DFT results

With HSE06 hybrid DFT, we obtain for an O vacancy with added 2 F near the interface of amorphous Al2O3 on amorphous InGaZnO4 (6.4 Å into the amorphous InGaZnO4 from interface 1) (remark: one site in one model; the defect moves or rebonds away from this site; a lower structure may be missing; not checked against measurements) an EB (bound if positive) relative to 2 separate interstitial F atoms at 6.3 Å in a-InGaZnO4, for EF = E_VBM(a-InGaZnO4) of -4.60 eV and an EB (bound if positive) relative to 2 separate interstitial F atoms at 6.3 Å in a-InGaZnO4, for EF = E_midgap(a-InGaZnO4) of 0.64 eV.